Q: What does BLYP give for L12 PtCu₃ (under uniaxial strain of +2% in the [110] direction)?
A: The calculated band gap E_g is 0.0 eV.
In experiments on unstrained PtCu3 (ordered L1_2, Pm-3m), the band gap is 0 eV (metallic, no gap).

Q: What does PBEsol give for hexagonal tungsten molybdenum carbide W₃Mo₂C₅ [No. 187]?
A: The calculated band gap E_g is 0.0 eV.

Task: estimate the r2SCAN result for Sr3CaN2F2 [R-3m].
Answer: calculated band gap E_g 1.8 eV

Q: What does OFR2 give for orthorhombic La-Li-Zn-Al compound LaLiZn₂Al [No. 44] (cell parameters taken from LaPdZn₂Al)?
A: The calculated band gap E_g is 0.0 eV.

Q: What does MS-B86bl give for monoclinic Lu-Pd-Au compound LuPd₂Au [No. 12]?
A: The calculated band gap E_g is 0.0 eV.

Q: What does HSE06 give for monoclinic silver indium antimonide AgIn₄Sb [No. 12]?
A: The calculated band gap E_g is 0.0 eV.

Task: estimate the HSE06 result for cubic Ir-Zn compound Ir₇Zn [No. 225].
Answer: calculated band gap E_g 0.0 eV

Task: estimate the r2SCAN result for orthorhombic W-Pd compound WPd₃ [No. 69].
Answer: calculated band gap E_g 0.0 eV